Calculated properties

Crystal & Symmetry & Case & Functional & Formation energy [eV] \\
\hline
MgNb2O4 & Pnnm & v_{Nb}^×, Nb-rich regime & r²SCAN & 3.7 \\